Computed values

Compound & Space group & Method & Remark & Bulk modulus B$_{0}$ [GPa] \\
\hline
Ti2CoAl8 & P4/mmm & DFT (PBEsol) & - & 117 \\
Al4TeSeS2Br4 & P1 & rVV10 & - & 17 \\
W4GaGe & P4/mmm & MACE-MPA-0 (machine-learned potential) & - & 261 \\
Mn2RhIn & F-43m & HSE06 hybrid DFT & not the ground state & 117 \\
TaCoAl & Imma & DFT (PBEsol) & - & 211 \\
IrNiCu & I4mm & DFT (PBEsol) & - & 243 \\
AuRhS$_{2}$ & R$\bar{3}$m & HISS & - & 122 \\
GeSi$_{2}$C$_{2}$Sn & I$\bar{4}$m2 & PET-OMat-S (machine-learned potential) & - & 113 \\
CrCoSe$_{2}$ & P$\bar{3}$1m & DFT (PBEsol) & doubtful & 97 \\
Sr$_{2}$Pd$_{2}$Ag & Immm & MACE-MPA-0 (machine-learned potential) & - & 48 \\
LaYPdZn & F$\bar{4}$3m & DFT (PBEsol) & - & 73 \\
YFe$_{2}$GeSi & I4mm & DFT (PBEsol) & - & 147 \\